* BaSr2CdGe4Si [Cm]: BLYP N(E) within ~0.4 eV of E_F 0.252 states/eV per atom
* K4BePAs [R3m], neutral P_Be defect, calculated in a cell of 28 atoms: DFT (PBE) (remark: doubtful) cell spin magnetic moment 1 Bohr magnetons
* Mg3Cu5 [C222], neutral V_Cu defect (site 2 of 4), 32-atom supercell, Mg-rich conditions: revPBE+D3(BJ) (remark: doubtful: it includes the strain energy of another functional's geometry) formation enthalpy 1.18 eV
* zinc-blende GaAs [F-43m], (110) surface, 16.3 Å film: PBE+D4 (remark: doubtful: it includes the strain energy of another functional's geometry) surface energy σ 0.84 J/m2; vs experimental value: surface energy = 0.86 J/m² (zinc-blende, (110) face)
* ordered Hf0.5Zr0.5Si [Pmc21], (010)-oriented surface, slab thickness = 5.2 Å: DFT (PBEsol) N(E) within ~0.2 eV of E_F 1.016 states/eV per atom
* Ti2NbVSi8 [C222]: DFT (PBE) N(E) within ~0.4 eV of E_F 0.319 states/eV per atom
* SnPbSi4Ge6 [Cm]: DFT (PBEsol) ΔE_f 0.09 eV atom⁻¹
* ordered GeS0.5Te0.375Se0.125 [Cm]: rev-vdW-DF2 crystal density 5.041 g cm⁻³, mean nearest-neighbour distance 2.517 Å, length of lattice vector a 8.936 Å, lattice parameter b 7.822 Å, cell parameter along the c axis 11.90 Å, lattice angle β of the conventional cell 111.9 °
* ordered Ge0.5Si0.5O2 [C2]: DFT (PBE) ΔE_f -2.18 eV atom⁻¹
* InSbTe3 [Cc], (010) surface, 8.2 Å film: DFT (PBE) electron affinity 4.36 eV
* ordered MgSn0.5Si0.5N2 [Pc]: PET-OMAD-S (machine-learned potential) average volume per atom 12.2 A^3/atom
* CuScAsCl [R3m], two-dimensional crystal, layer number N = 1: DFT-LDA cleavage energy 0.22 J/m2
* ordered Mg0.75Zn0.25O [Pmm2], N_O defect (site 4 of 4), 1 out of 16: SevenNet-l3i5 (machine-learned potential) energy of substitution 4.95 eV
* Cu2CoSnS4 (copper cobalt tin sulfide) [I-42m], neutral Sn_i defect, calculated in a cell of 32 atoms: r2SCAN meta-GGA (remark: doubtful: the moment doesn't fit the electron count, so bands are partly filled on this k-mesh) cell spin magnetic moment 1.704 Bohr magnetons, maximum local spin moment 2.009 Bohr magnetons
* ordered In0.6Al0.4P [Imm2], neutral V_Al defect, calculated in a cell of 30 atoms: DFT (PBE) (remark: doubtful: the moment doesn't fit the electron count, so bands are partly filled on this k-mesh) cell spin magnetic moment 1.336 Bohr magnetons, maximum local spin moment 0.192 Bohr magnetons
* Na3PSe4 (sodium tetraselenophosphate) [P-421c]: PET-OMAD-S (machine-learned potential) average volume per atom 23.7 A^3/atom
* YScTaNbO8 [P2]: DFT (PBEsol) (remark: doubtful) electron band mass 2.14 mₑ
* HfGa2 [I41/amd], (001)-oriented surface, slab thickness = 6.3 Å: DFT (PBEsol) N(E) within ~0.2 eV of E_F 0.409 states/eV per atom
* CsScMoWO8 [P3m1]: HSE06 hybrid DFT calculated band gap 5.33 eV
* Hf3ZrCN3 [R3m], (11-20)-oriented surface, slab thickness = 4.9 Å: r2SCAN meta-GGA (remark: doubtful: it includes the strain energy of another functional's geometry) surface energy σ 3.27 J/m2
* CaMgSi (calcium magnesium silicide) [F-43m]: MACE-MPA-0+D3(BJ) (machine-learned potential) bulk modulus K 57 GPa
* YSc2In3N6 [C2/m]: DFT (PBEsol) average volume per atom 12.4 A^3/atom
* ScAlAs2 [R-3m], Ge_Al defect, 1 out of 7: DFT (PBE) energy of substitution 0.91 eV
* ordered GaTe0.5Se0.5 [P3m1], two-dimensional crystal, 3L: PET-OMat-S+D3(BJ) (machine-learned potential) cleavage energy 0.32 J/m2